Simulation summary

| Formula | Symmetry | System | Method | Remark | Result |
|---|---|---|---|---|---|
| cubic barium tin oxide (BaSnO<sub>3</sub>) | Pm-3m | cubic perovskite, uniaxial tensile stress along [111], all other stress components zero | RPBE | the same calculation in r2SCAN missed its lab check; in r2SCAN an instability sets in before the peak | ideal tensile strength (first peak of the true stress) 28.8 GPa |
| Cu | Fm-3m | periodically ordered alloy containing 1 Mg_Cu per 16 Cu lattice sites, charge-neutral Cu<sub>15</sub>Mg supercell (Im-3m) under uniaxial tensile stress along [110] | r²SCAN | not checked against measurements; earlier instabilities weren't tested | ideal tensile strength (first peak of the true stress) 4.56 GPa; engineering tensile strain at the peak stress 7.5 %; change in the ideal tensile strength from the pure host's -16.1 % |
| perfect crystal of C11b MoSi2 | - | uniaxially strained normal to (112) at 0 K, clamped laterally, no shear deformation, smallest cell, slip suppressed by construction | GGA-PBEsol | not checked against measurements | ideal tensile strength (the highest normal stress) 36.5 GPa |
| interstitial C at the Σ5 (310)[001] symmetric tilt grain boundary in bcc Mo | - | uniaxial tensile strain along the GB normal at 0 K with fixed transverse dimensions, one carbon atom per 0.31 nm² of GB, bicrystal of 52 sites, 5.2 Å wide at its narrowest, 13 Å between GBs | RPBE | not checked against measurements; usually a few % past an instability | ideal tensile strength (the highest normal stress) 29.1 GPa |
| NiSi2 | Fm-3m | fluorite-type structure, in tension along [110], other stresses relaxed | r²SCAN | this method missed its lab check; in r2SCAN an instability sets in before the peak | ideal tensile strength (first peak of the true stress) 23.2 GPa; ratio of the ideal strength to the Young's modulus 0.133 |
| TiO2 | I41/amd | anatase structure, in tension along [110], other stresses relaxed | GGA-PBEsol | the same calculation in r2SCAN missed its lab check; in r2SCAN an instability sets in before the peak | ideal tensile strength (first peak of the true stress) 46.8 GPa |
| cubic aluminum arsenide (AlAs) | F-43m | constant hydrostatic P = 4 GPa, tension ∥ [111], other σ<sub>ij</sub> relaxed, σ and ε referenced to the state under P alone | RPBE | not checked against measurements | ideal tensile strength (first peak of the true stress) 16.8 GPa; engineering tensile strain at the peak stress 20 % |
| trigonal tin sulfide (SnS<sub>2</sub>) | P-3m1 | 1T phase, [2-1-10] uniaxial tensile loading, remaining stresses relaxed to zero | r²SCAN+rVV10 | this method missed its lab check; in r2SCAN+rVV10 an instability sets in before the peak | ideal tensile strength (first peak of the true stress) 12.2 GPa; ratio of the ideal strength to the Young's modulus 0.100 |